Computed values

r2SCAN-D4/SMD//B3LYP-D4 gives the aqueous cleavage of the Si-O bond of Si(OSiH3)3-OH (a cluster model of SiO2) by water (helped by HF) (3 further explicit waters, etchant at 1 mol/L, an alternative to the lowest path found, associative path) (remark: this method missed its lab check) an effective activation Gibbs energy at 25 °C (maximum rise above the lowest preceding minimum, reactants included) of 71.9 kJ mol⁻¹.

HSE06 ΔSCF on r2SCAN+rVV10 geometries predicts that a surface O atom (bonded to 2 H and Hf; donating an H bond to Cl, donating an H bond to O; 0.1 Å below the adsorbate-free surface's top heavy atom) beside intact adsorbed SiCl2 on OH-terminated amorphous HfO2 (6.7 OH nm⁻²) (adsorbed at an areal density of 0.84/nm²) (remark: its lab check passed, but had no case like this; one small patch, and a learned potential made the glass; a bond of the surface opens) has an O 1s BE (vs. E_vac of the adsorbate-free surface, one-point calibration to experiment) of 537.83 eV and an O 1s binding energy shift relative to the substrate peak of 3.48 eV.